DFT results

Calculations on diamond cubic silicon [Fd-3m] with DFT-r2SCAN yield a Voigt–Reuss–Hill shear modulus of 68.53 GPa, an isotropic Young's modulus in the Voigt–Reuss–Hill (VRH) scheme of 166.4 GPa, a second-order elastic constant C11 of 167.7 GPa, a second-order elastic constant C12 of 61.55 GPa, a second-order elastic constant C44 of 81.32 GPa and a Hill-averaged Poisson ratio of 0.214. As measured, Si (Fd-3m) has a shear modulus of 65 GPa (single crystal, approximate), a Young's modulus of 160 GPa (diamond), a C11 of 165.6 GPa (300 K), a C12 of 63.9 GPa (cubic, single crystal, 298 K), a C44 of 79.6 GPa (diamond, single crystal, pure) and a Poisson's ratio of 0.22 (diamond, single crystal). Calculations on a neutral O vacancy (site 4 of 8) in Ti3GeO8 [Cm] (36-atom cell) with GFN1-xTB (tight binding) (remark: doubtful: it relaxed to a cell whose proportions differ from the given one's by over 8%) yield a calculated largest energy gap near the Fermi level of 1.992 eV and a calculated energy separation between the highest filled and lowest empty states of 1.992 eV. With MACE-MPA-0 (machine-learned potential), we obtain for orthorhombic Rh2CdPb3 [Fmm2] a B0 of 77 GPa. Calculations on the (0 1 0) monoclinic SnGe2SeTe2 surface [Cm] (4.2 Å thick layer) with PET-OMat-S (machine-learned potential) yield a surface energy per unit area of 0.2 J/m². Calculations on the (111) surface of IrSn2 [Fm-3m] (11.0 Å film) with DFT-r2SCAN yield a mean density of states in a window of roughly ±0.2 eV centred on EF of 0.622 states/eV per atom. Calculations on the (11-20) surface of HfMoN2 [P-6m2] (7.4 Å film) with DFT-PBEsol yield a WF of 4.0 eV. With MACE-MPA-0 (machine-learned potential), we obtain for orthorhombic WMo3Se8 [Pmm2] (remark: doubtful: it includes the strain energy of another functional's geometry) an E_f of -0.6 eV per atom. With r2SCAN+rVV10, we obtain for a V_{Ta} (q = 0) center (next to 4 Nb and 4 Ta) in cubic Ta3Nb [Fm-3m] (calculated in a cell of 32 atoms) a mean density of states in a window of roughly ±0.4 eV centred on EF of 1.120 states/eV per atom.